{"compound": "gas-phase dissociative electron attachment e⁻ + SiMe2(NMe2) → SiMe2⁻ + NMe2", "method": "r²SCAN-D4//ωB97X-D3(BJ)", "remark": "not checked against measurements", "thermodynamic energy threshold E_thr at 0 K [eV]": 2.32}
{"compound": "Ti-doped tetragonal Hf0.5Zr0.5O2 (P42/nmc) with 6.25% of the cation sites substituted", "system": "clamped to the polar phase's (111) plane at -2% biaxial strain, in its own lowest orientation, one quasi-random Hf15Zr15Ti2O64 cell", "method": "r²SCAN+rVV10", "remark": "the tetragonal cell is distorted, and is tetragonal only on average", "crystal volume per cation-sublattice site [Å3]": 33.74, "mean biaxial stress (tension positive) [GPa]": -0.4}
{"compound": "amorphous InGaZnO4 with a low mass density of 4.75 g cm⁻³", "system": "O atom (bonded to 2 In and 1 Ga; 3.06 Å from the defect) at interstitial H (charge -1; as a hydroxyl; nearest metals Zn at 2.4 Å, In at 2.5 Å, Zn at 2.5 Å, Zn at 2.9 Å and Ga at 3.1 Å)", "method": "r2SCAN meta-GGA", "remark": "such values missed their lab check; a learned potential made the glass; metals trap two of the electrons, and in HSE06 such forms are almost never as stable as charge +1", "¹⁷O quadrupolar coupling constant C_Q [MHz]": 5.00, "EFG tensor asymmetry": 0.38}
{"compound": "4H-SiC", "system": "(Vac_C + B_Si) complex, on the hexagonal site of C and the quasi-cubic site of Si, net spin 1 μB at charge 0 and 0 μB at charge -1", "method": "r2SCAN meta-GGA", "remark": "such values missed their lab check", "photoluminescence linewidth at 0 K for recombination of a valence-band hole with the defect in charge state -1 [eV]": 0.38}